DFT results

## tetragonal Cd₄SF₆ (P4₂/nmc, #137)
r²SCAN results
volume per atom: 15.5 Å3/atom